Simulation summary

MnZnGa (P6₃/mmc), (112̄0) surface by r2SCAN meta-GGA => surface energy per unit area 0.92 J m-2
Mn₅SiB₂ (I4/mcm), (213) surface by r2SCAN meta-GGA => surface energy per unit area 2.32 J m-2
Fe₃Al₂Si₄ (Cmcm), (150) surface, spin polarisation off by r2SCAN meta-GGA => surface energy per unit area 1.98 J m-2
HfCuSi (Pnma), (210) surface by r2SCAN meta-GGA => surface energy per unit area 1.83 J m-2